DFT results

At the PBEsol on r2SCAN geometries level, Os migration by the vacancy mechanism in Nb (Im-3m) (on Nb's site, paired with a vacancy of Nb) (remark: not checked against measurements) shows a migration barrier in all three dimensions of 2.05 eV, a highest transition-state energy among the impurity hops, referenced to the ground-state impurity–vacancy complex of 2.05 eV and an impurity–vacancy binding energy (positive if attractive) of 0.21 eV.
According to ωB97M-V//ωB97X-D3(BJ), the gas-phase ion-pair formation e⁻ + CoCp(py) → Co(py)⁺ + Cp⁻ + e⁻ (py: pyridine) (remark: not checked against measurements) has a thermochemical threshold E<sub>th</sub>(0 K) of 7.20 eV.
According to harmonic transition-state theory on optB88-vdW//rev-vdW-DF2, the reaction Ir(EtCp)(chd)* → Ir(cyclo[C(CHCH3)CHCHCHCH])(chd)* + H* on Ir(111) precovered with 5.6 NH per nm² (1.61 nm² cell, chd: 1,3-cyclohexadiene) (remark: the same calculation in rev-vdW-DF2 missed its lab check on clean surfaces' barriers; the barrier may be too high, as the path starts above the reactants' lowest state; counts from the reactant's rearranged layer; the top may be too high, as its layer is in a higher form than the reactant's; the search may have missed a lower arrangement of the layer; may be too fast, as any rise to the separated fragments isn't counted) has a log10 of the probability of reaction per impinging gas molecule at 300 °C, provided the layer does not block it of -9.1.
According to harmonic transition-state theory on rev-vdW-DF2, the reaction SiI<sub>3</sub>* → SiI<sub>2</sub>* + I* on Ni-terminated δ-Ni<sub>2</sub>Si(100) (axes b < a < c) precovered with 13.4 Si per nm² (surface cell area 1.05 nm²) (remark: this method missed its lab check on clean surfaces' barriers; the surface itself rearranges) has a log10 k<sub>f</sub>(200 °C) in s⁻¹ of 7.8, a log10 k<sub>f</sub>(300 °C) in s⁻¹ of 8.7, a log10 k<sub>f</sub>(400 °C) in s⁻¹ of 9.3 and a log10 k<sub>b</sub> (s⁻¹ per site, unit coverages) at 300 °C of 4.1.
At the LAK on r2SCAN geometries level, an In atom (bonded to 6 O; 3.83 Å from the defect) at interstitial H (charge -1; as H on metal; nearest metals In at 1.8 Å, In at 2.3 Å, In at 2.4 Å, In at 3.6 Å and In at 3.7 Å) in indium zinc oxide (amorphous, 5 In per 1 Zn) (remark: such values missed their lab check, which had only other elements; a learned potential made the glass; usually not the lowest form at this charge; includes a lasting rearrangement of the glass) shows a C_Q (e²qQ/h) of ¹¹⁵In of 121 MHz.
At the HSE06 level, Mo replacing Al near the interface of an amorphous Al<sub>2</sub>O<sub>3</sub> layer on amorphous InGa<sub>3</sub>Zn<sub>2</sub>O<sub>8</sub> (within a-InGa<sub>3</sub>Zn<sub>2</sub>O<sub>8</sub>, 0.0 Å beyond interface 1, first shell of 5 O) (remark: one site in one model) shows an effective U for charge state +2 of 1.18 eV.
At the r2SCAN+rVV10//rev-vdW-DF2 level, the reaction dmap* → CH3CHCH2N(CH3)CH3* + O* on Al/Cu-terminated θ-CuAl2(101) (dmap: 1-dimethylamino-2-propoxide) (remark: not checked against measurements) shows a reaction energy with each species adsorbed separately of -0.81 eV.
According to optB86b-vdW on r2SCAN geometries, Rh diffusing by the vacancy mechanism in Ti (titanium) (P6<sub>3</sub>/mmc) (substituting for Ti, as a complex with a vacant Ti site) (remark: not checked against measurements; a lower path may be missing) has a migration barrier in all three dimensions of 0.67 eV and a highest transition-state energy among the impurity hops, referenced to the ground-state impurity–vacancy complex of 0.67 eV.
At the RPBE level, an ordered substitutional alloy with Sb occupying 1/16 of the Cu sites in Cu (copper) (Fm-3m) (neutral Cu<sub>15</sub>Sb cell with Im-3m symmetry, [110] tension, lateral contraction and shears free to relax) shows a tensile Cauchy stress σ at a strain of 8.8% of 3.37 GPa and a tensile Cauchy stress σ at a strain of 10% of 2.98 GPa.
According to harmonic transition-state theory on RPBE//rev-vdW-DF2, H loss from SiHI<sub>2</sub>* to give SiI<sub>2</sub>* and H* on the Si-terminated (110) facet of Mo<sub>3</sub>Si already carrying 14.8 N adatoms per nm² (surface cell area 1.35 nm²) (remark: the surface itself rearranges; the layer rearranges into a lower form than its reference; the layer has a lower arrangement that the search missed; counts from the reactant's rearranged layer; the top may be too high, as its layer is in a higher form than the reactant's; may include a further rebuilding of the surface) has a log10 k<sub>f</sub>(200 °C) in s⁻¹ of 2.0, a log10 k<sub>f</sub>(300 °C) in s⁻¹ of 4.0 and a log10 k<sub>f</sub>(400 °C) in s⁻¹ of 5.4.
According to ωB97X-D3(BJ), gaseous MnCp(CO)(OH2)⁻ (quartet, in loosely held pieces, anion of: aqua(carbonyl)(cyclopentadienyl)manganese) has a ZPVE of 3.099 eV.
According to rev-vdW-DF2 on r2SCAN+rVV10 geometries, one Ne atom in TiSi<sub>2</sub>O<sub>6</sub> (amorphous) (at one cell's bottleneck, in a ring of 3 Ti, 3 Si and 6 O atoms, centred 2.17 Å from the nearest atom of the undisturbed glass, closest contact Ne to O 2.45 Å) (remark: not checked against measurements; a learned potential made the glass) has an energy barrier for permeation from the gas phase to the highest saddle point on the most favourable path through the glass of 0.63 eV and a bottleneck energy of the easiest diffusion path through the glass, relative to the most stable site of 0.74 eV.